First-principles data

1. amorphous In-Ga oxide (In:Ga = 3:1), O atom (bonded to 3 In; 2.79 Å from the defect) at an O vacancy holding two H (charge +2; as one H on metal and a hydroxyl; the missing O was bonded to 2 In and 2 Ga; nearest metals Ga at 2.0 Å, In at 2.2 Å, Ga at 2.2 Å, In at 2.7 Å and Ga at 3.4 Å): r2SCAN (remark: such values missed their lab check; a learned potential made the glass) electric quadrupole coupling constant C_Q of the O-17 nucleus 5.28 MHz, EFG tensor asymmetry 0.37
2. amorphous InGaZnO4, O atom (bonded to 2 In, 1 Ga and 1 Zn; 2.96 Å from the defect) at an O vacancy holding one H (charge -1; as H on metal; the missing O was bonded to 1 In, 1 Ga and 1 Zn; nearest metals Ga at 1.8 Å, Zn at 2.1 Å, In at 2.6 Å, Zn at 2.7 Å and Zn at 3.3 Å): r2SCAN (remark: such values missed their lab check; a learned potential made the glass; it may ionize in a larger cell; metals trap two of the electrons, and in HSE06 such forms are almost never as stable as charge +1; includes a lasting rearrangement of the glass) electric quadrupole coupling constant C_Q of the O-17 nucleus 3.24 MHz, EFG tensor asymmetry 0.86